low-density a-InGaZnO4 model with ρ = 4.75 g·cm⁻³, O atom (bonded to 1 In and 2 Ga; 3.86 Å from the defect) at interstitial H (charge +1; as a hydroxyl; nearest metals Ga at 2.5 Å, Ga at 2.5 Å, Zn at 2.6 Å, In at 2.9 Å and In at 3.2 Å) by HSE06 on r²SCAN geometries (remark: such values missed their lab check; a learned potential made the glass; the structure isn't a minimum in HSE06) → oxygen-17 quadrupolar coupling C_Q 5.58 MHz